(100) Hf1 N1 Ti1 surface (space group No. 65) by the study of adsorption in HSE06 (starting from r²SCAN's structures) -> HSE06 ΔE_ads(H) -1.19 eV, HSE06 ΔE_ads(Cl) -3.28 eV, HSE06 adsorption energy of H relative to that of Cl 2.10 eV
(110) Cr2 Ge5 Ti4 surface (space group No. 72) by the study of adsorption in HSE06 (starting from r²SCAN's structures) -> HSE06 ΔE_ads(H) -0.494 eV
(001) In2 O9 Sr3 U1 surface (space group No. 14) by the study of adsorption in HSE06 (starting from r²SCAN's structures) -> HSE06 ΔE_ads(H) -1.09 eV
Zr2PSe2 (space group R-3m), (0001) surface by the study of adsorption in HSE06 (starting from r²SCAN's structures) -> HSE06 ΔE_ads(H) 0.90 eV
(010) S1 Sb1 Se1 Tl1 surface (space group No. 2) by the study of adsorption in HSE06 (starting from r²SCAN+rVV10's structures) (remark: at this coverage) -> HSE06 ΔE_ads(H) 1.17 eV
(110) O4 Rb2 Zn3 surface (space group No. 15) by the study of adsorption in HSE06 (starting from r²SCAN's structures) (remark: at this coverage) -> HSE06 ΔE_ads(H) 0.16 eV
(10-14) C2 Hf1 Nb1 surface (space group No. 166) by the study of adsorption in HSE06 (starting from r²SCAN's structures) -> HSE06 ΔE_ads(H) -0.16 eV, HSE06 ΔE_ads(S) -0.99 eV, HSE06 adsorption energy of H relative to that of S 0.84 eV
HfZrN2 (space group R-3m), (10-14) surface by the study of adsorption in HSE06 (starting from r²SCAN's structures) -> HSE06 ΔE_ads(H) -0.37 eV, HSE06 ΔE_ads(S) -1.47 eV, HSE06 adsorption energy of H relative to that of S 1.11 eV